DFT results

We ran PBEsol + Boltzmann transport on hexagonal Laves phase YOs₂ (remark: the same calculation in r2SCAN missed its lab check; the phonons aren't converged; the lattice has imaginary phonons at 295 K in one or more functionals; the mean free path is too short for Boltzmann transport to be reliable) and found that its electrical resistivity due to phonon scattering at 295 K, current along a is 86.4 micro-ohm cm, its c-axis phonon-limited resistivity at 295 K is 47.8 micro-ohm cm and its directionally averaged electron-phonon resistivity at 295 K is 68.1 micro-ohm cm.